Computed values

Crystal & Space group & System & Theory & net magnetization [Bohr magnetons per atom] \\
\hline
vanadium diselenide & R3m, No. 160 & at 0.5 gigapascals & r²SCAN+D3(BJ) & 0.33 \\
CsCrTe$_2$ & R3m, No. 160 & at 0.5 gigapascals & MN15 & 0.75 \\
Mn$_2$Fe$_3$Ni$_5$ & P4/mmm, No. 123 & - & DFT-PBEsol & 1.28 \\
BaIrSiO$_6$ & P312, No. 149 & shear strain of +6.75% between the [0001] and [11$\bar{2}$0] directions & DFT-r2SCAN & 0.32 \\
Co2NiAl & P4/mmm & - & DFT-PBEsol & 0.70 \\
K2Mn2STeSe & Cm & - & DFT-r2SCAN & 1.43 \\
molybdenum tetrabromide & C2/m, No. 12 & +0.8% axial strain in the [001] direction & optPBE-vdW & 0.19 \\
Ta$_2$Co$_3$NiSi$_4$ & P$\bar{4}$m2, No. 115 & - & DFT-r2SCAN & 0.09 \\
CoNi5 & P-62m & +2% biaxial strain in the (0001) plane & TM & 0.86 \\
MoMnIr$_2$ & P4/mmm, No. 123 & - & WC & 0.27 \\
CaCdMn8As4 & P2/m & - & DFT-HSE06 & 2.40 \\
FeNi$_4$Cu$_2$ & C2/m, No. 12 & - & DFT-PBEsol & 0.65 \\